[RPBE] Co (space group P63/mmc), Cu on Co's site at the basal ⟨a⟩ edge dislocation, Burgers vector 1/3⟨11-20⟩, line along ⟨1-100⟩, glide plane (0001), one defect per 8.7 Å of line: shortest bond length of Cu at the dislocation core = 2.46 Å, Löwdin atomic charge of Cu at the dislocation core = 0.38 e, Hirshfeld-projected atomic moment of copper at the dislocation core = 0.08 μB, distance r from the core center, most stable site = 3.1 Å, excess Voronoi volume of the lowest-energy site, evaluated in the undecorated dislocation core = 6.3 %
[PBEsol] Σ17 (530)[001] symmetric tilt grain boundary in β-Sn (remark: the same calculation in r2SCAN missed its lab check; may depend on the cell's size; the boundary is a wide layer): excess energy of the grain boundary per unit area = 0.243 J m⁻²
[r²SCAN on HSE06 geometries] alpha-Al₂O₃, vacant aluminum site (Va_Al), charge -2, spin 1/2, about C1 symmetry, nucleus: O with 4 Al at 1.86 to 2.04 Å, 2.5 Å from the atom with the most spin (remark: the sign means little, as η is near 1): ¹⁷O quadrupole coupling constant = -0.93 MHz
[PBEsol ΔSCF on r²SCAN+rVV10 geometries] amorphous SiO₂ with 4.1 OH groups/nm², C atom (bonded to 3 H and C; C-C 1.52 Å; one of 2 alike) of intact adsorbed Hf(NEtMe)4, θ = 0.69 nm⁻² (remark: not checked against measurements; one small patch, and a learned potential made the glass; the surface is metastable, as it has a lower form; at best metastable, as a reacted form is lower): C 1s XPS chemical shift with respect to C bonded to 3 H and one C in gaseous tetrakis(ethylmethylamido)hafnium = -0.34 eV
[detailed balance with unit sticking on optB88-vdW//rev-vdW-DF2] Ru(EtCp)2 adsorbed on Ru(0001) (remark: the same calculation in rev-vdW-DF2 missed its lab check on binding energies): log10 of the rate constant for desorption in s⁻¹ at 200 °C = 2.1, log10 of the rate constant for desorption in s⁻¹ at 300 °C = 4.8, log10 of the rate constant for desorption in s⁻¹ at 400 °C = 6.7
[r²SCAN+rVV10] N adatom on bare ZrN(100) (remark: this method missed its lab check on barriers; the program warned about an electronic state): hopping barrier along the easiest diffusion direction = 0.678 eV
[RPBE//rev-vdW-DF2] N(CH₃)₂* on Al-terminated γ-TiAl(110), surface cell area 1.37 nm² (remark: not checked against measurements): ΔE_f per adsorbate at θ = 0.7 nm⁻² (ref. CH₄(g), NH₃(g), H₂(g)) = 1.96 eV, ΔE_f per adsorbate at θ = 1.5 nm⁻² (ref. CH₄(g), NH₃(g), H₂(g)) = 1.98 eV, ΔE_f per adsorbate at θ = 2.2 nm⁻² (ref. CH₄(g), NH₃(g), H₂(g)) = 2.08 eV, ΔE_f per adsorbate at θ = 2.9 nm⁻² (ref. CH₄(g), NH₃(g), H₂(g)) = 2.13 eV, ΔE_f per adsorbate at θ = 3.7 nm⁻² (ref. CH₄(g), NH₃(g), H₂(g)) = 2.24 eV, ΔE_f per adsorbate at θ = 4.4 nm⁻² (ref. CH₄(g), NH₃(g), H₂(g)) = 2.37 eV
[harmonic transition-state theory on rev-vdW-DF2] reaction Ru(chd)(CO)2* → Ru(CO)2* + chd* on Al-terminated RuAl(100), chd: 1,3-cyclohexadiene (remark: this method missed its lab check on barriers; no saddle was found on the path): base-10 logarithm of the forward reaction rate constant in s⁻¹ at 200 °C = 6.3, base-10 logarithm of the forward reaction rate constant in s⁻¹ at 300 °C = 7.7, base-10 logarithm of the forward reaction rate constant in s⁻¹ at 400 °C = 8.7, lg(k_rev/s⁻¹) at 300 °C, site-normalised, unit coverages = 4.6
[r²SCAN+rVV10//rev-vdW-DF2] CH₃I on Ni(111) (remark: the same calculation in rev-vdW-DF2 missed its lab check): energy of adsorption (negative = exothermic) = -1.04 eV, formation energy relative to CH₄(g), HI(g) and H₂(g) = -0.31 eV
[r²SCAN] amorphous InGaZnO₄ cooled from the melt at 3 K/ps, O atom (bonded to 2 In and 2 Ga; 2.98 Å from the defect) at interstitial H (charge +1; as a hydroxyl; nearest metals Ga at 2.5 Å, Ga at 2.5 Å, In at 2.7 Å, In at 2.7 Å and In at 3.0 Å) (remark: not checked against measurements; a learned potential made the glass; without the cell's charged background, about 0.2 eV higher per unit of positive charge; with the core hole its sign may differ): O 1s BE shift (initial state only) vs. mean O BE of the defect-free film = 0.38 eV, initial-state contribution to the O 1s binding energy shift, referenced to the same atom with no defect present = 0.15 eV
[r²SCAN] NbReSi (space group P-62m, #189), relaxed using the r2SCAN functional: ρ₀λ product along a (constant mean free path approximation) = 26.2 ×10⁻¹⁶ Ω m², ρλ along the c axis at constant λ = 11.3 ×10⁻¹⁶ Ω m², resistivity-mean free path product ρλ in the constant-λ approximation (from the orientationally averaged conductivity) = 18.2 ×10⁻¹⁶ Ω m²
[one-shot HSE06 on r²SCAN+rVV10 orbitals and geometries] vacuum-separated ZrO₂ (001) slab containing 4 cation layers and constructed from the monoclinic structure (space group P21/c), H₂O coverage of 2 per 27 Å² on each side (remark: not checked against measurements; sensitive to the arrangement of H; the k-mesh can miss a band edge): ionisation energy (mean of both faces) = 7.26 eV, electron affinity E_vac − E_C (avg. of both sides) = 1.78 eV, theoretical band gap E_g (counting any surface states) = 5.48 eV
[ωB97M-V/SMD//B3LYP-D4] aqueous-phase oxidation of Ge(GeH₃)(SiH₃)(OH)-SiH₃ (a model cluster for SiGe) with H₂O₂ at the Ge-Si bond, extra explicit H2O: 3, etchant: 1 mol/L, reaction type: multistep oxidation (remark: this method missed its lab check; ωB97M-V's barriers for Ge and SiGe are far above those from measured etch rates): gas-phase electronic energy component of the Gibbs free energy of activation at 25 °C = -29.6 kJ/mol, continuum solvation contribution to the Gibbs energy of activation at 25 °C = 54.7 kJ/mol, zero-point component ΔE_ZPE of the Gibbs activation energy at 25 °C = 1.0 kJ/mol, thermal enthalpy component of the free energy barrier at 25 °C = -4.5 kJ/mol, -TΔS term in the Gibbs free energy barrier at 25 °C = 63.4 kJ/mol
[transition-state theory on rev-vdW-DF2//r²SCAN+rVV10 (no better than guessing on published processes)] bare W(110) surface versus an amorphous Si₃N₄ surface with 4.3 NH₂ per nm² and 4.3 NH per nm², initial uptake of tetrakis(dimethylamido)hafnium after the inhibitor aniline (100 Pa; a layer with a one-molecule gap in each cell wherever it stays), precursor pressure at the surface 10 Pa (remark: this method missed its lab check on sticking probabilities; first steps on ideal surfaces, not a film's selectivity; one patch of a glass that a learned potential made; the slab has a lower form; this approach missed its lab check on selectivity; uptake on W(110) may be too high): log10(R_W(110)/R_Si₃N₄) for uptake at 150 °C = 3.5, log10(R_W(110)/R_Si₃N₄) for uptake at 250 °C = 4.9, log10(R_W(110)/R_Si₃N₄) for uptake at 350 °C = 5.8
[r²SCAN+rVV10] aniline adsorbed on bare bixbyite In2O3(111), coverage 0.56 × 10¹⁴ cm⁻², molecular state: net QTAIM charge of the adsorbate = 0.13 e, ΔE_vac on adsorption = -0.58 eV
[HISS] monoclinic HfO₂, cobalt-on-hafnium substitution (Co_Hf), spin-polarized, total moment 3 μB at charge state +2 and 2 μB at charge state +1, not the lowest-energy structure but a metastable one at charge state +2 (remark: the same atoms are lower as another defect; the spin is unsure; from an extrapolated curve; such values missed their lab check): lattice relaxation energy in charge state +2, starting from the relaxed structure of charge state +1 = 1.30 eV, Huang–Rhys factor in charge state +2, starting from the geometry of charge state +1 = 42
[r²SCAN+rVV10] hydroxylated wurtzite ZnO(0001), with 5.6 bridging OH per nm², reaction O-ZnEt* + N2O → O-Zn(OEt)* + N2 (oxidant's insertion; following O-H* + ZnEt2 → O-ZnEt* + C2H6; the grafted Zn is bonded to one O and one OH of the surface), 1.08 nm² cell (remark: a structure isn't fully relaxed; the polar slab has an unscreened field): q_Bader of the reacting Zn atom at the TS = 1.24 e, q_Bader of the reacting C atom at the TS = -0.14 e, q_Bader of the reacting N atom at the TS = 0.06 e, q_Bader of the reacting O atom at the TS = -0.62 e
[ωB97M-V//ωB97X-D3(BJ)] gaseous SO2Cl2, name: sulfuryl chloride: positive-ion energy change on relaxing from the neutral's geometry = -0.45 eV, E(anion//anion) − E(anion//neutral) = -1.84 eV
[harmonic transition-state theory on rev-vdW-DF2] O₃(ads) → O₂(ads) + O(ads) on Rh(111) at an O precoverage of 9.9 nm⁻², surface cell area 1.01 nm² (remark: this method missed its lab check on clean surfaces' barriers; the saddle has no imaginary mode on a rigid slab; the layer rearranges into a higher form than its reference, and a lower one may exist; the search may have missed a lower arrangement of the layer): log10 of the reactive uptake coefficient at 300 °C, excluding site blocking by the layer = 0.0
[r²SCAN] titanium-doped ZrO₂ in the polar Pca2_1 phase, Ti on 12.5% of cation sites, (111) film with ε_xx = ε_yy = -2% in the film plane, one quasirandom Zr₂₈Ti₄O₆₄ supercell, monodomain, index 1 for the long axis, index 3 for the polarization direction relative to fluorite (remark: not checked against measurements): e33 piezoelectric coefficient = -2.49 C/m2, e31 piezoelectric coefficient = -3.03 C/m2, e32 piezoelectric coefficient = -2.82 C/m2, e15 piezoelectric coefficient = -0.47 C/m2, e24 piezoelectric coefficient = 0.86 C/m2
[r²SCAN] amorphous In-Zn-O with In:Zn = 1:5, O atom (neighbours Zn at 1.95 Å (which has 4 O), Zn at 2.04 Å (5 O), Zn at 2.05 Å (4 O), Zn at 2.11 Å (4 O); 1.92 Å from the defect) at an O vacancy (charge +2; the missing O was bonded to 4 Zn; nearest metals Zn at 1.9 Å, Zn at 2.0 Å, Zn at 2.1 Å, Zn at 2.5 Å and Zn at 2.9 Å) (remark: such values missed their lab check; a learned potential made the glass): ¹⁷O quadrupolar coupling constant C_Q = 1.56 MHz, electric-field-gradient (EFG) asymmetry η = 0.48
[r²SCAN+rVV10//rev-vdW-DF2] CO₂* on Al/Rh-terminated RhAl(110) (remark: the same calculation in rev-vdW-DF2 missed its lab check): energy of adsorption (negative = exothermic) = -0.53 eV, formation energy relative to H₂O(g), CH₄(g) and H₂(g) = 1.79 eV
[r²SCAN-D4//ωB97X-D3(BJ)] gaseous TiCl(NH3)⁻, triplet, anion of: amminechlorotitanium (remark: the singlet is spin-contaminated, so the true gap is probably about twice this): ΔE(triplet → singlet) excluding zero-point energy = 0.54 eV
[r²SCAN ΔSCF] amorphous phase of In-Ga-Zn-O with 3:1:1 cation stoichiometry, O atom (neighbours Ga at 1.88 Å (which has 4 O), In at 2.10 Å (4 O), In at 2.12 Å (5 O); 2.56 Å from the defect) at an O vacancy (charge +2; the missing O was bonded to 3 In; nearest metals In at 2.6 Å, In at 2.6 Å, In at 2.7 Å, In at 3.1 Å and In at 3.5 Å) (remark: not checked against measurements; a learned potential made the glass; without the cell's charged background, about 0.2 eV higher per unit of positive charge): ΔE_B(O 1s) with respect to the pristine-film O average = 0.80 eV
[HSE06 on r²SCAN geometries] amorphous Ga₂O₃, O vacancy (charge +1; the missing O was bonded to 3 Ga; nearest metals Ga at 1.7 Å, Ga at 2.1 Å, Ga at 2.4 Å, Ga at 2.6 Å and Ga at 3.3 Å) (remark: not checked against measurements; a learned potential made the glass; this form is never the stable one in HSE06): overall ESR hyperfine broadening from In, Ga and H nuclei (standard deviation σ) = 117.8 mT, residual In, Ga and H hyperfine-induced ESR width without the dominant nucleus (SD of the full spectrum about its centre) = 5.6 mT, participation ratio P of the spin distribution (~180-atom cell, whole cell = 1) = 0.023
[PBEsol ΔSCF on r²SCAN+rVV10 geometries] bare Ir(111), O atom (in O3Ru; bonded to Ru) of reacted RuO4 (split into O3Ru (on Ir) and O (on Ir)), coverage 0.98 per nm² (remark: not checked against measurements; other products may be lower): O 1s core-level shift (CLS) from O bound to Ru in gas-phase RuO₄ after conversion to the vacuum scale by adding the adsorbate-free surface's work function = -4.21 eV
[scalar-relativistic r²SCAN] isolated neutral Ni–Ba diatomic system, lowest-energy spin-unrestricted solution found: expectation value of the total spin-squared operator S² at r = 0.7 Å = 2.00, expectation value of the total spin-squared operator S² at r = 0.8 Å = 0.00, expectation value of the total spin-squared operator S² at r = 0.9 Å = 0.00, expectation value of the total spin-squared operator S² at r = 1 Å = 0.00, expectation value of the total spin-squared operator S² at r = 1.1 Å = 0.00, expectation value of the total spin-squared operator S² at r = 1.2 Å = 0.00
[HSE06] 2H-WSe₂, iron-on-tungsten substitution (Fe_W) (remark: less sure for a partly filled d or f shell; this method missed its lab check): charge-state transition level (-1/0) referenced to the VBM = 0.65 eV, charge-state transition level (-1/0) under the CBM = 0.87 eV, charge-state transition level (-2/-1) referenced to the VBM = 1.17 eV, charge-state transition level (-2/-1) under the CBM = 0.34 eV
[r²SCAN+rVV10] amorphous TiO₂ with 4.1 OH/nm², reaction OH* + aniline → NHPh* + H2O, 1.46 nm² supercell (remark: one patch of a glass that a learned potential made): length of the new Ti-N bond in the product = 1.93 Å
[r²SCAN+rVV10] paired Mg_Ga and O_N substituents at the 180° DW on (10-10) in wz-GaN, zigzag IDB*, q = 0, defect sites (0.333, 0.667, 0) and (-0.333, 0.333, 0) in the nonpolar parent cell, 1 defect per 99 Å² (remark: not checked against measurements): defect–domain-wall binding energy (positive = attractive) = 0.302 eV, absolute energy difference between the two domains = 0.000 eV
[transition-state theory on rev-vdW-DF2//r²SCAN+rVV10] amorphous MoO₃ surface bearing 4.1 OH groups per square nanometer, a model of the native oxide on Mo metal, MoO2Cl2 adsorbed on a full inhibitor layer of butylphosphonic acid (bound by BuPO3H2 + OH* → PC4H10O3* + H2O; 3.4 per nm²), less one molecule per cell,, 1.46 nm² supercell (remark: not checked against measurements; one patch of a glass that a learned potential made; the reference layer relaxed to a lower form; with estimated vibrations): log10 of the rate coefficient for molecular desorption in s⁻¹ at 250 °C = 13.0
[transition-state theory on HSE06-D3(BJ)//r²SCAN+rVV10] amorphous Si₃N₄ with 4.3 NH₂ and 4.3 NH per 100 Å² of surface, reaction WF6 → WF5* + F* at a full inhibitor layer of acetic acid (bound by AcOH + NH2* → C2H3O2* + NH3; 4.3 per nm²), less one molecule per cell,, surface cell area 1.16 nm², p = 10 Pa (remark: not checked against measurements; its edge-sharing tetrahedra may be unusually reactive; one patch of a glass that a learned potential made; the product can fall back, so it assumes a further step that takes 1 s; the slab has a lower form; with estimated vibrations): common logarithm of the net per-site reaction rate in s⁻¹ at 250 °C, competition from other reactions ignored = -3.3, common logarithm of the net per-site reaction rate in s⁻¹ at 400 °C, competition from other reactions ignored = -5.3, common logarithm of the net per-site reaction rate in s⁻¹ at 550 °C, competition from other reactions ignored = -6.6